DFT results

According to r2SCAN meta-GGA, Cs2AgF4 (space group Cmce) has a modulus of rigidity of 12 GPa and a Young's modulus of 31 GPa.
According to r2SCAN meta-GGA, the (210) face of Nb2MgSi2 (space group P4/mbm, tetragonal) has a surface energy σ of 1.89 J m-2.